formula, space group, system, method, remark, result
"hydroxylated monoclinic HfO2(-111) surface (2.3 terminal OH/nm², 2.3 bridging OH/nm²)", -, "surface Hf atom (bonded to 6 O, and to O of the adsorbate; 1.8 Å below the adsorbate-free surface's top heavy atom; one of 2 alike) beside reacted EtCOOH (split into C3H5O2 (on Hf) and H (on O)), adsorbed at a surface density of 0.76 × 10¹⁴ per cm²", r²SCAN ΔSCF on r²SCAN+rVV10 geometries, "its lab check passed, but had no case like this; its calibration, in a metal, may not carry over; other products may be lower; less sure for a transition metal in a compound", "Hf 4f7/2 BE (vs. E_vac of the adsorbate-free surface, one-point calibration to experiment) 21.45 eV"
"Mo(110), with half a layer of O in threefold hollows (2×1)", -, "Ti atom (in C6H18N3Ti; bonded to 3 N, and to 2 O of the surface) of the adsorbed product of the step Ti(NMe2)4 → Ti(NMe2)3* + NMe2*, coverage 0.89 per nm²", r²SCAN ΔSCF on r²SCAN+rVV10 geometries, not checked against measurements; the product may have lower forms; less sure for a transition metal in a compound, "core-level Ti 2p3/2 binding-energy shift (relative to Ti bonded to 4 N in gaseous Ti(NMe2)4, after adding the adsorbate-free surface's work function) -0.09 eV; initial-state part of the Ti 2p3/2 shift (relative to Ti bonded to 4 N in gaseous Ti(NMe2)4, after adding the adsorbate-free surface's work function) 2.61 eV; final-state (screening) part of the Ti 2p3/2 shift (relative to Ti bonded to 4 N in gaseous Ti(NMe2)4, after adding the adsorbate-free surface's work function) -2.70 eV"
gas-phase dissociation TiCpBr2⁺ → TiCpBr + Br⁺, -, -, ωB97M-V//ωB97X-D3(BJ), not checked against measurements, dissociation energy (T = 0 K) 7.44 eV
SiH2SiH2(ads) on IrSi(011) (b < a < c setting) with outermost Si layer, -, -, r²SCAN+rVV10//rev-vdW-DF2, "the same calculation in rev-vdW-DF2 missed its lab check; an adsorbate has partly split; a pose with a barely broken bond is lower; some starts fell apart, so it may be short-lived", formation energy with SiH4(g) and H2(g) as reference states -2.07 eV
rutile TiO2 with 2 Ti replaced by Ga and 1 oxygen vacancy in a supercell of 8 formula units, -, "coherent (110) epitaxy on RuO2, most stable of the configurations tested, P1, ideal rutile setting with a ≤ b, single-domain state at 0 K, strain held fixed", DFT-PBEsol, "the same calculation in r2SCAN+rVV10 missed its lab check; for one orientation of the dopants; the cell is polar, so this may be a frozen ferroelectric's response; undoped rutile TiO2 comes out much too soft", "out-of-plane dielectric constant between fields of ±1 MV/cm 90.4; out-of-plane ΔP at 1 MV/cm (stiffer polarity) 5.99 μC cm⁻²; ESD (1 MV/cm, field normal to film, stiffer sense) 2.80 J/cm³"
"acetic acid adsorbed on Si(110), with one H on each top Si atom", -, molecularly adsorbed at 0.80 per nm², r²SCAN+rVV10, "at best metastable, as a reacted form is lower in r2SCAN+rVV10", "adsorbate charge state from Bader charge analysis (net charge, electron gain negative) -0.02 e; shift in the local vacuum level above the surface upon adsorption -0.16 eV"
the gas-phase ion-pair formation e⁻ + W(CO)2(NO) → W(CO)2⁺ + NO⁻ + e⁻, -, -, r²SCAN-D4//ωB97X-D3(BJ), not checked against measurements; a ground state's spin is unsure, 0 K thermochemical limit for the reaction 10.87 eV
orthorhombic Ba2Bi3, No. 71, "structure optimized with r2SCAN, axes chosen so that c > b > a", PBEsol + Boltzmann transport with a constant mean free path, "the same calculation in r2SCAN missed its lab check; without dispersion, so weakly bound layers or chains may lie too far apart; so anisotropic that a polycrystal's value can lie far from the mean", "295 K Hall concentration (unsigned, from the mean Hall coefficient) 0.516 ×10²² cm⁻³; μH/λ at 295 K (mean free path λ in nm) 4.57 cm² V⁻¹ s⁻¹"
neutral I atom interacting with a neutral Au atom in vacuum, -, "lowest electronic state found, unrestricted calculation", scalar-relativistic LDA, unlike r2SCAN's, net unpaired electron count at an internuclear distance of 0.6 Å 2; net unpaired electron count at an internuclear distance of 0.7 Å 2; net unpaired electron count at an internuclear distance of 0.9 Å 2
gaseous Co(allyl), -, name: (allyl)cobalt, r²SCAN-D4//ωB97X-D3(BJ), not checked against measurements; a ground state's spin is unsure, electron affinity E(optimized neutral) − E(optimized anion) 0.91 eV; VDE of the anion 1.08 eV
homogeneous gas reaction AlF3 + CH3 → AlF2 + CH3F (abstraction route), -, -, transition-state theory with Eckart tunneling on PBE0-D3(BJ)//ωB97X-D3(BJ), -, log10 k_HPL at 100 °C (k in cm³/molecule/s) -37.1; log10 k_HPL at 200 °C (k in cm³/molecule/s) -31.8; log10 k_HPL at 300 °C (k in cm³/molecule/s) -28.4; log10 k_HPL at 400 °C (k in cm³/molecule/s) -25.9
bare RuAl(110) surface, -, "surface Ru atom (bonded to 6 Al and 4 Ru, and to C and O of the adsorbate; 0.2 Å above the adsorbate-free surface's top heavy atom) beside intact adsorbed CO2, adsorbed at a surface density of 1.00 × 10¹⁴ per cm²", RPBE ΔSCF on r²SCAN+rVV10 geometries, "its lab check passed, but had no case like this; its calibration, in a metal, may not carry over", binding energy Eb of the ruthenium 3d5/2 level with respect to the Fermi energy after calibration to one experimental line 279.12 eV
clean Co(0001), -, "Mo atom (in C5MoO5; bonded to 5 C and O, and to 2 Co of the surface) of reacted Mo(CO)6 (split into C5MoO5 (on Co) and CO (on Co)), adsorbed at a surface density of 1.19 × 10¹⁴ per cm²", PBEsol ΔSCF on r²SCAN+rVV10 geometries, not checked against measurements; other products may be lower; less sure for a transition metal in a compound, Mo 3d5/2 chemical shift ΔEB referenced to Mo with 6 C neighbours in hexacarbonylmolybdenum vapour after adding the work function of the surface without the adsorbate -1.95 eV
CCCHCHCHCHCO adsorbed on Cu(111), -, -, RPBE//rev-vdW-DF2, the same calculation in rev-vdW-DF2 missed its lab check, "formation energy relative to CH4(g), H2O(g) and H2(g) 12.77 eV"
La in place of Hf at the 180° domain wall on (010) in polar orthorhombic (Pca21) HfO2, -, "with the tetragonal pattern reversed and the polar layers in register, which is locally Pbca, charge -1, defect at (0, 0, 0) of the non-polar parent's cell, one defect per 53 Å² of wall, wall moving with oxygen staying in its cation tetrahedron", r²SCAN on r²SCAN+rVV10 geometries, "not checked against measurements; uncorrected for its images' field, which can attract the wall", "energy barrier for the DW to step through the point defect, easy direction of motion 1.918 eV; barrier to the wall stepping through the defect in the less favourable direction 2.003 eV; largest overall uphill energy for the domain wall to get past the defect, easier of the two directions 2.261 eV; overall DW propagation barrier across the defect site (harder direction) 2.334 eV"
monoclinic InGaZnO4, No. 10, "vacancy-tin pair (V_Zn–Sn_In), Ga and Zn ordered in rows, charge 0, spin 1/2, on the In site with 6 O at a mean 2.19 Å, about C1 symmetry, nucleus: O with 1 Ga at 1.89 Å and 1 Zn at 1.99 Å, with the most spin", DFT-HSE06, this charge is never the stable one, "¹⁷O hyperfine coupling (Axx + Ayy + Azz)/3 -46.5 MHz; oxygen-17 anisotropic hyperfine constant b, defined by A∥ = a + 2b -128 MHz; ¹⁷O quadrupole coupling constant -14.0 MHz; quadrupole asymmetry parameter 0.40; net spin within the atom's Voronoi cell 0.862 electrons; s-orbital spin population in the atom's PAW sphere 0.012 electrons"
the reaction Pt(CH3)3(Cp)* → Pt(CH3)3* + (Cp)* on Si-terminated PtSi(011) (axes b < a < c), -, -, harmonic transition-state theory on RPBE//rev-vdW-DF2, "the path may rise further; only an estimate, as no saddle converged", "common logarithm of the rate constant of the back reaction in s⁻¹ per site, at 300 °C and unit coverages -5.8; log10 of the reaction probability per gas-surface collision at 300 °C -11.9"
D024 ZrPt3, P63/mmc, r2SCAN structure, HSE06 + Boltzmann transport with a constant mean free path, not checked against measurements, "transverse orbital magnetoresistance Δρ/ρ at Bλ = 100 T nm (averaged over three axes) 1.4 %; transverse orbital magnetoresistance Δρ/ρ at Bλ = 1000 T nm (averaged over three axes) 63 %; orbital magnetoresistance with field parallel to current (average of three axes, B times mean free path = 100 T nm) 0.27 %; orbital magnetoresistance with field parallel to current (average of three axes, B times mean free path = 1000 T nm) 5.4 %"
ring-opening step cyclo[CCHCHCHCH]* → CHCHCHCCH* on the Si-terminated NiSi2(111) surface, -, -, optB88-vdW//rev-vdW-DF2, the same calculation in rev-vdW-DF2 missed its lab check, "forward barrier Ea,fwd, referenced to the adsorbed reactant 1.89 eV"
8-formula-unit BaTiO3 perovskite supercell with 3 Sn substituted for Ti, -, "space group Cm, single quasi-random configuration, relaxed stress-free cell", HSE06 on r²SCAN+rVV10 geometries, not checked against measurements, calculated band gap Eg 4.21 eV
InSe monolayer on a polar single-layer α-In2Se3 substrate, -, "1×1 InSe on the octahedral side of a 1×1 polar layer, the latter strained to match with its dipole pointing away from the interface", optB86b-vdW, not checked against measurements, interlayer binding energy per unit area 20.06 meV/Å^2; spacing of the atomic planes bounding the van der Waals gap 2.920 Å; electrostatic potential step ΔV (upper minus lower vacuum) -1.040 V
amorphous indium-gallium oxide (1:1 In:Ga), -, "O atom (bonded to 2 In and 1 Ga; 3.17 Å from the defect) at an O vacancy holding one H (charge +1; as H on metal; the missing O was bonded to 1 In and 2 Ga; nearest metals Ga at 1.8 Å, In at 2.0 Å, Ga at 2.7 Å, Ga at 3.0 Å and In at 3.2 Å)", LAK on r²SCAN geometries, "such values missed their lab check; a learned potential made the glass; the sign means little, as η is near 1", nuclear quadrupole coupling constant C_Q of ¹⁷O 3.96 MHz
gaseous Se(iPr)Cl, -, name: chloro(isopropyl)selenium, binary-encounter-Bethe (BEB) theory on Hartree-Fock orbitals with an ωB97M-V threshold, not checked against measurements, electron-impact TICS at 70 eV 15.1 Å²; electron-impact TICS at 100 eV 14.5 Å²; electron-impact TICS at 200 eV 11.2 Å²; electron-impact TICS at 500 eV 6.42 Å²; electron-impact TICS at 1000 eV 3.85 Å²
19.1°[111] (-1 5 -4)/(-1 2 -1) ATGB in fcc Rh, -, -, r²SCAN + Landauer transport, this method missed its lab check; a form of nearly equal energy has another resistance, specific resistance 0.380 fΩ m²; mean electron reflectance 46.7 %; Landauer conductance divided by cross-sectional area 1.229 ×10¹⁵ S/m²